| formula | system | functional | remark | result |
|---|---|---|---|---|
| amorphous In-Zn oxide (In:Zn = 1:2) | H atom (neighbours Zn at 1.69 Å (which has 4 O), In at 2.06 Å (5 O); nearest O at 2.23 and 2.48 Å) with the most spin in its sphere at interstitial H (charge 0; as H on metal; nearest metals Zn at 1.7 Å, In at 2.1 Å, In at 2.5 Å, Zn at 2.9 Å and Zn at 3.0 Å) | LAK on r2SCAN geometries | a learned potential made the glass; the structure isn't a minimum in HSE06; this form is never the stable one in HSE06 | isotropic hyperfine coupling a_iso(¹H) 614 MHz; smallest-magnitude eigenvalue of the ¹H hyperfine matrix 612 MHz; ¹H hyperfine coupling tensor principal component (intermediate in magnitude) 613 MHz; ¹H A-tensor principal value (largest by absolute value) 617 MHz |
| amorphous ternary oxide containing gallium and zinc in a mole ratio of 5 to 1 | H that isn't a hydroxyl's at an O vacancy holding one H (charge 0; with one electron trapped on metals) | LAK on r2SCAN geometries | not checked against measurements; a learned potential made the glass; such forms are almost never the stable ones; some sites may ionize in a larger cell; some sites aren't minima in HSE06 | ⟨a_iso(¹H)⟩ over 21 sites 88 MHz; ¹H isotropic hyperfine coupling a_iso (lowest of 21 sites) -2 MHz; highest ¹H isotropic hyperfine coupling A_iso among 21 sites 254 MHz; ¹H isotropic HFCC std. dev. (1σ, 21 sites) 75 MHz; isotropic ¹H hyperfine coupling (mean over the 3 sites where it's bonded to 1 Ga) 40 MHz; isotropic ¹H hyperfine coupling (mean over the 13 sites where it's bonded to 2 Ga) 98 MHz |
| amorphous In-Ga oxide (In:Ga = 1:5) | H atom (neighbours Ga at 1.69 Å (which has 4 O), Ga at 1.82 Å (4 O); nearest O at 2.65 and 2.68 Å) at an O vacancy holding one H (charge 0; as H on metal; the missing O was bonded to 3 Ga; nearest metals Ga at 1.9 Å, Ga at 1.9 Å, Ga at 2.0 Å, Ga at 3.1 Å and Ga at 3.6 Å) | r²SCAN | not checked against measurements; a learned potential made the glass; this form is never the stable one in HSE06 | isotropic hyperfine coupling a_iso(¹H) 85.5 MHz; smallest-magnitude eigenvalue of the ¹H hyperfine matrix 78.2 MHz; ¹H hyperfine coupling tensor principal component (intermediate in magnitude) 80.9 MHz; ¹H A-tensor principal value (largest by absolute value) 97.3 MHz |
| amorphous multicomponent oxide with In, Ga and Zn cations in a mole ratio of 1:3:2 | H atom (neighbours Ga at 1.55 Å (which has 3 O); nearest O at 2.58 and 2.84 Å) at an O vacancy holding one H (charge 0; as H on metal; the missing O was bonded to 3 Ga; nearest metals Ga at 1.7 Å, Ga at 2.0 Å, Ga at 2.1 Å, Ga at 3.4 Å and Ga at 3.6 Å) | HSE06 on r2SCAN geometries | not checked against measurements; a learned potential made the glass; this form is never the stable one in HSE06 | isotropic hyperfine coupling a_iso(¹H) 59.8 MHz; smallest-magnitude eigenvalue of the ¹H hyperfine matrix 52.5 MHz; ¹H hyperfine coupling tensor principal component (intermediate in magnitude) 53.0 MHz; ¹H A-tensor principal value (largest by absolute value) 73.7 MHz |
| amorphous multicomponent oxide with In, Ga and Zn cations in a mole ratio of 1:3:6 | H atom (neighbours Zn at 1.74 Å (which has 3 O), Zn at 1.75 Å (3 O); nearest O at 2.42 and 2.45 Å) with the most spin in its sphere at interstitial H (charge 0; as H on metal; nearest metals Zn at 1.7 Å, Zn at 1.7 Å, Ga at 2.8 Å, Zn at 2.8 Å and Zn at 3.1 Å) | r²SCAN | a learned potential made the glass; the structure isn't a minimum in HSE06; this form is never the stable one in HSE06 | isotropic hyperfine coupling a_iso(¹H) 645 MHz; smallest-magnitude eigenvalue of the ¹H hyperfine matrix 643 MHz; ¹H hyperfine coupling tensor principal component (intermediate in magnitude) 644 MHz; ¹H A-tensor principal value (largest by absolute value) 649 MHz |
| amorphous multicomponent oxide with In, Ga and Zn cations in a mole ratio of 1:1:2 | H atom (neighbours Zn at 1.69 Å (which has 3 O), Zn at 1.75 Å (4 O); nearest O at 2.53 and 2.77 Å) at an O vacancy holding two H (charge +1; as two H on metals; the missing O was bonded to 1 In and 3 Zn; nearest metals Zn at 1.8 Å, Zn at 2.1 Å, In at 2.1 Å, Zn at 2.6 Å and Zn at 3.5 Å) | LAK on r2SCAN geometries | a learned potential made the glass; this form is never the stable one in HSE06 | isotropic hyperfine coupling a_iso(¹H) 350 MHz; smallest-magnitude eigenvalue of the ¹H hyperfine matrix 349 MHz; ¹H hyperfine coupling tensor principal component (intermediate in magnitude) 349 MHz; ¹H A-tensor principal value (largest by absolute value) 354 MHz |
| a-InGaZnO4 (low density, 5.24 g/cc) | H atom (neighbours Zn at 1.62 Å (which has 4 O), In at 2.23 Å (4 O); nearest O at 2.76 and 2.97 Å) at an O vacancy holding one H (charge 0; as H on metal; the missing O was bonded to 1 In, 1 Ga and 1 Zn; nearest metals Zn at 1.9 Å, In at 2.3 Å, Ga at 3.2 Å, In at 3.7 Å and In at 3.8 Å) | LAK on r2SCAN geometries | not checked against measurements; a learned potential made the glass; it may ionize in a larger cell; this form is never the stable one in HSE06 | isotropic hyperfine coupling a_iso(¹H) 28 MHz; smallest-magnitude eigenvalue of the ¹H hyperfine matrix 27.5 MHz; ¹H hyperfine coupling tensor principal component (intermediate in magnitude) 27.6 MHz; ¹H A-tensor principal value (largest by absolute value) 29.0 MHz |
| amorphous multicomponent oxide with In, Ga and Zn cations in a mole ratio of 1:2:1 | H atom (neighbours Zn at 1.72 Å (which has 4 O); nearest O at 2.29 and 2.31 Å) with the most spin in its sphere at interstitial H (charge 0; as H on metal; nearest metals Zn at 1.7 Å, Ga at 2.3 Å, Ga at 2.6 Å, Ga at 2.9 Å and Ga at 3.0 Å) | LAK on r2SCAN geometries | a learned potential made the glass; this form is never the stable one in HSE06 | isotropic hyperfine coupling a_iso(¹H) 1013 MHz; smallest-magnitude eigenvalue of the ¹H hyperfine matrix 1012 MHz; ¹H hyperfine coupling tensor principal component (intermediate in magnitude) 1013 MHz; ¹H A-tensor principal value (largest by absolute value) 1015 MHz |